the gas-phase ligand exchange Ru(Me-amd)2(CO)2 + BCl3 → Ru(Me-amd)Cl(CO)2 + BCl2N(C(CH3)(NCH3))(CH3) (Me-amd: N,N'-dimethylacetamidinate) was studied in transition-state theory with Eckart tunneling on ωB97M-V//ωB97X-D3(BJ) (remark: not checked against measurements; overstated, as the saddle lies below the reactants), where its log10 of the reaction probability per collision (100 °C, high-pressure limit) equals -2.2, its log10 of the reaction probability per collision (200 °C, high-pressure limit) equals -3.2, its log10 of the reaction probability per collision (300 °C, high-pressure limit) equals -3.8 and its log10 of the reaction probability per collision (400 °C, high-pressure limit) equals -4.1.
Within r2SCAN+rVV10, NaCl-type Zn0.67Mg0.33O with Ca substituting 4.17% of the cations (stress-free, Zn30Mg16Ca2O48 SQS supercell, one configuration) is found to have a volume per cation site of 19.31 Å³.
The band of the antisymmetric Si-C stretch of CH3 bonded to Si (mixed with the rock of CH3 bonded to Si; skeletal bend at Si bonded to two C, N and O; one mode per cell) at the reacting site after the step SiMe2(NMe2)2 → SiMe2(NMe2)* + NMe2* on pristine m-HfO2(-111) surface (1.3 nm² per periodic cell) was studied in rev-vdW-DF2 (remark: the product may have lower forms), where its mean length of the stretching bonds equals 1.862 Å.
Within PBEsol on r2SCAN geometries, a single Rh impurity atom in a bond-switched amorphous SiO2 network at ordinary density (defect charge +2, EF at mid-gap, mean over cells (lowest-energy site in each)) (remark: not checked against measurements; the glass is a bond-switching model) is found to have a solution energy (against bulk Rh) of 6.49 eV and a solution energy (against a free Rh atom) of -0.19 eV.
Within r2SCAN + one-dimensional multiphonon theory with HSE06 coupling, K_Ga in β-gallium oxide (at the Ga site with 6 O neighbors (average distance 2.00 Å), spin moment 1 μB in the -1 charge state and 0 μB in the -2 charge state) (remark: one charge is never the lowest (negative U); the host also self-traps holes; from an extrapolated curve; near or past the s-wave limit, so it only shows fast capture; such values missed their lab check badly, and real capture can be far faster) is found to have a direct multiphonon capture cross-section at 300 K (hole capture at charge -2) of 8.4e-14 cm².
Within harmonic transition-state theory on rev-vdW-DF2, the formation of CH3O* and H* from CH3OH* on the Ir(211) slab with Cp preadsorbed at a surface density of 1.6 nm⁻² (slab cell with a surface area of 1.82 nm²) (remark: this method missed its lab check on clean surfaces' barriers) is found to have a log10 of the forward rate constant in s⁻¹ (200 °C) of 9.3, a log10 of the forward rate constant in s⁻¹ (300 °C) of 10.0, a log10 of the forward rate constant in s⁻¹ (400 °C) of 10.4 and a log10 of the backward rate constant in s⁻¹ (300 °C, per site at unit coverages) of 2.7.
a RuAl(110)/FE-Hf0.5Zr0.5O2(001) (Pca2_1)/RuAl(110) junction at zero bias (short circuit) (thickness = 8 cation planes, ordered alloy configuration, misfit strain applied to the CsCl-type RuAl electrodes, abrupt interfaces and a single domain assumed, polarization w.r.t. nonpolar cubic fluorite) was studied in spin-polarized r2SCAN+rVV10 on geometries relaxed without spin (remark: the same calculation in r2SCAN+rVV10 missed its lab check; includes any change in the interface's bonding), where its change in the electron barrier on polarization switching (pointing away from the electrode minus toward it) equals -0.05 eV.
H_i in rhombohedral lanthanum aluminate (charge -1, Ci symmetry, local vibrational mode: the 2nd highest of 3) was studied in RPBE at r2SCAN's lattice, where its harmonic wavenumber (80-site cell, one k-point) equals 1097 cm-1.
Within optB88-vdW on rev-vdW-DF2 geometries, an ordered monolayer of the thiol C11H22S (R-SH → RS* + ½ H2, R = undec-10-enyl) on adsorbate-free Ta(110) surface (4.35 × 10¹⁴ molecules/cm², 1 per cell) (remark: not checked against measurements; noisy by about 0.05 eV) is found to have a work function of the uncoated surface of 4.99 eV.
A Zn atom (bonded to 4 O; 3.23 Å from the defect) at an O vacancy with one H 2.4 Å away (charge -1; as H on metal; the missing O was bonded to 1 Ga and 2 Zn; the metals nearest to the vacant site are Ga at 1.4 Å, Zn at 1.6 Å, Zn at 1.7 Å, Ga at 3.3 Å and Ga at 3.4 Å) in amorphous oxide of Ga and Zn in the atomic ratio 1:1 was studied in DFT-r2SCAN (remark: not checked against measurements; a learned potential made the glass; metals trap two of the electrons; without the cell's charged background, about 0.2 eV higher per unit of positive charge; with the core hole its sign may differ), where its initial-state Zn 1s binding-energy shift (relative to its element's mean in the defect-free film) equals -0.28 eV and its initial-state Zn 1s binding-energy shift (relative to the same atom without the defect) equals -0.48 eV.
The V_O–N_O center in α-alumina [R-3c] (μ_tot(q = +1) = 0 μB, μ_tot(q = 0) = 1 μB) was studied in DFT-HSE06, where its mass-weighted displacement ΔQ between the charge states (+1/0) equals 1.88 amu^½ Å and its largest displacement of an atom between the charge states (+1/0) equals 0.20 Å.
The Ga_Zr–C_O center in monoclinic zirconia [P2_1/c] (defect charge +3, O site with CN = 3, host d(O–Zr) = 2.05–2.16 Å) was studied in DFT-r2SCAN, where its Bader charge of Zr (one atom 4.0 Å from the defect's centre) equals 2.68 e, its Bader charge of Zr (one atom 4.1 Å from the defect's centre) equals 2.67 e, its Bader charge of O (one atom 4.2 Å from the defect's centre) equals -1.33 e and its Bader charge of O (one atom 5.2 Å from the defect's centre) equals -1.33 e.
Within r2SCAN ΔSCF on r2SCAN+rVV10 geometries, a C atom (in C11H22HfN3; bonded to 2 C and Hf, and to Si of the surface) of reacted HfCp(NMe2)3 (split into C11H22HfN3 (on N and Si) and H (on N)) on clean β-Si3N4(0001) surface (θ = 0.67 nm⁻²) (remark: its lab check passed, but had no case like this; the surface is metastable, as it has a lower form; other products may be lower) is found to have a core-level C 1s binding energy (from the vacuum level of the adsorbate-free surface, calibrated to one measured line) of 289.66 eV.
Within HISS, an O vacancy with added S near the interface of amorphous HfO2 on amorphous SiO2 (0.3 Å into the amorphous HfO2 from interface 1) (remark: one site in one model; a metastable level in HSE06; the passivant doesn't stay bonded at the defect; includes a wider rearrangement of the stack; an unsure charge correction; the same calculation in HSE06 missed its lab check) is found to have a transition level above valence band of amorphous HfO2 (+6/+5) of 3.77 eV and a transition level above valence band of amorphous HfO2 (+5/+4) of 2.20 eV.
Within r2SCAN+rVV10 on rev-vdW-DF2 geometries, an ordered monolayer of the amine C12H27N (R-NH2 → RNH2*, R = dodecyl) on bare WC(0001), ending in W (remark: this kind of calculation missed its lab check) is found to have a packing density with the lowest energy per molecule (out of 3.9, 4.55 and 5.47) of 3.90 molecules/nm².
Within HSE06 ΔSCF on r2SCAN+rVV10 geometries, an N atom (in C6H18N3Zr; bonded to 2 C and Zr, and to Ge of the surface) of the adsorbed product of the step Zr(NMe2)4 → Zr(NMe2)3* + NMe2* on bare Ge(100), with buckled dimers (p(2×2)) (coverage 0.78 per nm²) (remark: its lab check passed, but had no case like this; the product may have lower forms) is found to have a core-level N 1s binding energy (from the vacuum level of the adsorbate-free surface, calibrated to one measured line) of 404.00 eV.
B_i in tungsten mononitride (WN) [Pm-3m] (minimum-energy position, 6 W around B, α-B (rhombohedral) as the B source) was studied in RPBE on rescaled r2SCAN geometries (remark: not checked against measurements), where its solution energy (without zero-point energy) equals -0.18 eV.
F-43m InP containing 6.1×10²⁰ cm⁻³ of Sn_P defects (3.12% of P sites) (without spin-orbit coupling, r2SCAN+rVV10 cell size and shape kept as before doping, periodically spaced neutral dopants) was studied in DFT-r2SCAN (remark: not checked against measurements; its carriers are neither clearly free nor bound; the valence band edge is ill-defined), where its calculated mean energy of the majority-spin impurity band in the gap (above the valence band edge) equals 0.12 eV, its calculated bottom of the majority-spin impurity band in the gap (above the valence band edge) equals -0.02 eV, its calculated top of the majority-spin impurity band in the gap (above the valence band edge) equals 0.29 eV, its filling of the majority-spin impurity band in the gap equals 79 %, its share on Sn of the majority-spin impurity band in the gap equals 21 % and its share on Sn's neighbors of the majority-spin impurity band in the gap equals 18 %.
the reaction Pt(CH2CHCH2)2* → Pt(CH2CHCH2)(CH2CHCH)* + H* on Si-terminated PtSi(011) (axes b < a < c) precovered with 5.7 I per nm² (1.58 nm² cell) was studied in harmonic transition-state theory on optB88-vdW//rev-vdW-DF2 (remark: the same calculation in rev-vdW-DF2 missed its lab check on clean surfaces' barriers; the surface itself rearranges; the layer rearranges into a higher form than its reference, and a lower one may exist; an adsorbed state may be short-lived; only an estimate, as no saddle converged; may be too fast, as any rise to the separated fragments isn't counted), where its log10 of the forward rate constant in s⁻¹ (200 °C) equals 2.7, its log10 of the forward rate constant in s⁻¹ (300 °C) equals 4.5 and its log10 of the forward rate constant in s⁻¹ (400 °C) equals 5.8.
Sn substituting for Cu at the (112)[1-10] symmetric tilt grain boundary in θ-CuAl2 (one solute atom per 0.83 nm²) was studied in DFT-PBEsol (remark: not checked against measurements; the fracture surfaces are metastable), where its Rice-Wang change in the work of separation per solute atom (negative if embrittling) (solute at its most stable site on either fracture surface) equals -1.99 eV.
Within optB86b-vdW on r2SCAN geometries, dissolved Be in VN [P-6m2] (rich limits set by the pure elements or spontaneous vacancies, ignoring other compounds) (remark: the same calculation in r2SCAN missed its lab check; a structure wasn't relaxed in its final electronic state; this route is in doubt) is found to have an equilibrium activation energy of diffusion by V vacancies, from its most stable site (V-rich) of 7.80 eV, an equilibrium activation energy of diffusion by N vacancies, from its most stable site (V-rich) of 5.09 eV, an equilibrium activation energy of diffusion by V vacancies, from its most stable site (N-rich) of 3.46 eV and an equilibrium activation energy of diffusion by N vacancies, from its most stable site (N-rich) of 11.69 eV.
P_i in CdI2-type hafnium disulfide was studied in r2SCAN+rVV10 with HSE06 band edges (remark: a lower state may be missing; such peaks were too low in GaN), where its emission peak if radiative (hole capture at charge -1) equals 0.71 eV.
Ni on C's site in HfC [Fm-3m] (rich limits set by the pure elements or spontaneous vacancies, ignoring other compounds) was studied in RPBE on r2SCAN geometries (remark: not checked against measurements), where its solution energy (Hf-rich, Ni from bulk Ni) equals 2.16 eV and its solution energy (C-rich, Ni from bulk Ni) equals 3.28 eV.
One impact of a neutral 25 eV Xe atom on F-passivated 2×1 Si(100) surface with each dimer atom capped by a single F (vertical incidence, aimed 0.1 Å from the highest Si, line passing 0.59 Å from an F at z = +1.5 Å and 0.10 Å from an Si at z = 0 (z up from the top), slab 0 K, depth below the host's top atom, negative above) was studied in r2SCAN molecular dynamics (remark: one trajectory, not a mean), where its depth of the projectile (at 60.7 fs) equals -1.93 Å, its depth of the projectile (at 76.7 fs) equals -1.31 Å, its depth of the projectile (at 131.9 fs) equals -0.06 Å, its depth of the projectile (at 257.3 fs) equals 0.32 Å, its depth of the projectile (at 374.3 fs) equals -1.32 Å and its depth of the projectile (at 440.3 fs) equals -2.57 Å.